Simulation summary

Within MACE-MPA-0 (machine-learned potential), HfZrTiS6 (P3m1) is found to have a G_VRH of 53.28 GPa, a Hill-averaged Young's modulus of 134.5 GPa, a C11 of 254.4 GPa, a C12 of 54.55 GPa, a C13 of 22.90 GPa and a C33 of 165.1 GPa.
Mn6ZnGeC2 (P4/mmm) ([100], [001] shear strain component = +6.75%) was studied in GGA-PBEsol, where its magnetization M equals 0.86 μB per atom.
MgCdSe2 (P3m1) was studied in LDA, where its C33 equals 81.45 GPa and its C44 equals 13.22 GPa.
ScInN2 (C2/m) was studied in SevenNet-l3i5+D3(BJ) (machine-learned potential) (remark: without LO-TO splitting), where its ω_max(Γ) equals 577 cm-1.